Calculated properties

Pt(Au) in La₂AuIn₈ [P4/mmm] (1 in 4) was studied in HSE06, where its substitutional energy equals -1.34 eV.